First-principles data

According to HSE06, SnLaAl [I4/mmm, No. 139] (remark: doubtful: the average over energy may be far from the value at the Fermi level itself, and can even change the other way) has a density of electronic states g(E) within roughly 0.2 eV on either side of the Fermi level of 0.477 states/eV per atom.
At the r2SCAN level, Yb2O2Se [P-3m1, No. 164] shows a density of electronic states g(E) within roughly 0.2 eV on either side of the Fermi level of 3.561 states/eV per atom.
According to r²SCAN-L, B1 ScSe ((110) in-plane biaxial strain of +1.5%) has a density of electronic states g(E) within roughly 0.2 eV on either side of the Fermi level of 0.661 states/eV per atom, a mean Fermi speed of 6.041 10⁵ m/s, a total energy per atom referenced to zero strain of 4.145 meV per atom and an average in-plane normal stress (+ tensile, − compressive) of 2.208 GPa.
According to WC, VO [R-3m] has a density of electronic states g(E) within roughly 0.2 eV on either side of the Fermi level of 0.706 states/eV per atom and a mean Fermi speed of 4.564 10⁵ m/s.
At the TM level, AgNb5 [P4/mmm, No. 123] shows a density of electronic states g(E) within roughly 0.2 eV on either side of the Fermi level of 1.033 states/eV per atom.
At the r2SCAN level, TiWCN [Amm2] shows a density of electronic states g(E) within roughly 0.2 eV on either side of the Fermi level of 0.269 states/eV per atom, a spin polarization ratio near the Fermi energy of -31.43 % and a highest spin moment of any atom of 0.461 μ_B.
At the optB88-vdW level, CuIr2Ti [I4/mmm, No. 139] shows a density of electronic states g(E) within roughly 0.2 eV on either side of the Fermi level of 0.815 states/eV per atom and a mean Fermi speed of 3.828 10⁵ m/s.
According to HSE06, δ′-NbN ((11-20) in-plane biaxial strain of +1%) has a density of electronic states g(E) within roughly 0.2 eV on either side of the Fermi level of 0.127 states/eV per atom, a total energy per atom referenced to zero strain of 4.721 meV per atom and an average in-plane normal stress (+ tensile, − compressive) of 7.275 GPa.
At the HSE06 level, V4Hf [C2/m, No. 12] (with the lattice vectors of HfNb4) shows a density of electronic states g(E) within roughly 0.2 eV on either side of the Fermi level of 1.246 states/eV per atom.
According to AM05, NiRuW2 [Pmm2, No. 25] (+2% strain applied along the [001] axis) (remark: doubtful: the average over energy may be far from the value at the Fermi level itself, and can even change the other way) has a density of electronic states g(E) within roughly 0.2 eV on either side of the Fermi level of 0.929 states/eV per atom.
At the LDA level, ZnPtSr2 [P4/mmm, No. 123] shows a density of electronic states g(E) within roughly 0.2 eV on either side of the Fermi level of 0.567 states/eV per atom and a total energy with respect to the R3m structure of 143.6 meV per atom.
At the HISS level, In2GaZnAu4Sr2 [C222, No. 21] shows a density of electronic states g(E) within roughly 0.2 eV on either side of the Fermi level of 0.399 states/eV per atom.